Cl⁺ fragment ion production via e⁻ + YCl3(NH3) → YCl2(NH3) + Cl⁺ + 2e⁻ in the gas phase was studied in PBE0-D3(BJ)//ωB97X-D3(BJ) (remark: not checked against measurements), where its thermochemical reaction threshold ΔE(0 K) equals 18.57 eV.
an isolated Cu adatom on strained Rh(111) (in-plane εxx = εyy = −1.5%) was studied in DFT (PBEsol), where its nearest-neighbor Rh distance at the lowest-energy site equals 2.47 Å, its zad − z_top(clean) at the lowest-energy site equals 1.93 Å, its net atomic charge from Bader analysis at the most stable site equals 0.19 e, its abs(μ_spin) on the adatom (Hirshfeld, lowest site) equals 0.00 Bohr magnetons and its E_hcp − E_fcc equals 0.027 eV.
Within hybrid DFT (HSE06), interstitial N in a stack of monoclinic ZrO2(010) between TiN(001) electrodes with 5.5 more O per nm² (0.7 Å from the electrode's outer plane at interface 1, 9.2×10¹³ per cm²) (remark: one site in one model; includes a wider rearrangement of the stack; not checked against measurements) is found to have an E_f at the electrode's EF (N2 molecule reference) of 1.08 eV.
Within PBE0-D3(BJ)//ωB97X-D3(BJ), the gas-phase silylation Ru(C2H5)Cp(CO)2 + Si2H6 → Ru(SiH3)Cp(CO)2 + SiH3CH2CH3 (remark: not checked against measurements; part of the path wasn't followed, so the barrier may be higher) is found to have an enthalpy of activation at 298 K (singlet pathway, from separated reactants) of 164.4 kJ/mol.
Within HSE06 on r2SCAN geometries, an O atom (bonded to 2 Ga and 1 Zn; 2.61 Å from the defect) at interstitial H (charge -1; as H on metal; nearest metals Zn at 1.7 Å, Zn at 1.7 Å, Ga at 2.8 Å, Zn at 3.4 Å and Ga at 3.5 Å) in amorphous InGaZnO4 (remark: such values missed their lab check; a learned potential made the glass; usually not the lowest form at this charge; includes a lasting rearrangement of the glass) is found to have a ¹⁷O C_Q of 4.43 MHz.
Within hybrid DFT (HSE06), an O vacancy near the interface of amorphous Al2O3 on amorphous SiO2 (2.1 Å into the amorphous Al2O3 from interface 2, at a site bonded to 3 Al) (remark: one site in one model; includes a wider rearrangement of the stack; not converged with the cell's size; a lower structure may be missing; this method missed its lab check) is found to have an E(+2/0) − EV, with EV of amorphous Al2O3 of 3.10 eV, an energy from the +2/0 transition level up to the amorphous Al2O3 CBM of 2.34 eV, an E(+2/0) − EV, with EV of amorphous SiO2 of 3.59 eV and an energy from the +2/0 transition level up to the amorphous SiO2 CBM of 3.88 eV.
Within transition-state theory on r2SCAN+rVV10, the reaction GeH4(g) + H* → GeH3* + H2(g) (exchange with a surface group; the molecule's Ge atom gives one of its own H atoms to the leaving group, and takes the surface's) at a surface Si atom on H-covered Si0.75Ge0.25(001)-2×1, strained to the lattice of Si (−1.0%) (2.36 nm² cell) (remark: not checked against measurements; a higher saddle may lie on the way; one random arrangement of the alloy; other bonds change too) is found to have a log₁₀ of the rate of crossing the barrier from the gas, per free site, in s⁻¹, at p = 1 Torr and T = 400 °C of -9.7, a log₁₀ of the rate of crossing the barrier from the gas, per free site, in s⁻¹, at p = 1 Torr and T = 600 °C of -6.3, a log₁₀ of the rate of crossing the barrier from the gas, per free site, in s⁻¹, at p = 1 Torr and T = 800 °C of -4.2 and a log₁₀ of the rate of crossing the barrier from the gas, per free site, in s⁻¹, at p = 1 Torr and T = 1000 °C of -2.7.
Within hybrid DFT (HSE06), Pt(i) in β-trisilicon tetranitride (charge +1, spin 1/2, about Ci symmetry, nucleus: Si with 4 N at 1.71 to 1.77 Å, 2.84 Å from the atom with the most spin, mean of 2 alike) (remark: the isotropic part lacks core polarization) is found to have an A_iso(²⁹Si) of -1.16 MHz and a ²⁹Si anisotropic HFCC A_aniso (A∥ = A_iso + 2A_aniso) of -0.56 MHz.